Computed values

| Formula | Space group | System | Method | Result |
|---|---|---|---|---|
| C₃H₃N₇S₃ | P-1, #2 | at a pressure of 4.5 GPa | HSE06+D3 | lattice parameter a 4.972 Å; lattice parameter b 8.592 Å; c 9.435 Å; density 2.127 g cm⁻³; avg. NN distance rNN 1.289 Å; distance from hydrogen to the closest atom in its first coordination shell 1.032 Å |
| Pb3CdSnTe5 | R3m | +0.8% biaxial strain in the (0001) plane | r2SCAN meta-GGA | lattice parameter a 4.570 Å; c 55.03 Å; density 7.459 g cm⁻³; avg. NN distance rNN 3.189 Å; distance from cadmium to the closest atom in its first coordination shell 3.100 Å; distance from Cd to its farthest first-shell neighbor 3.103 Å |